DFT results

When a 2D form of TiSnS₄ is calculated with PET-OMat-S (machine-learned potential), the ΔHf is -0.77 eV per atom. When MgCo₃O₄ (space group P2/m) (under uniaxial strain of -3.6% in the [010] direction) is calculated with PET-OMat-S (machine-learned potential) (remark: doubtful), the E_strain is 9.117 meV per atom and the tension-positive uniaxial stress is -8.371 GPa.